## MgGa2SiAs4 (I-42m)
HSE06 results
magnetic moment per atom: 0.00 μB/atom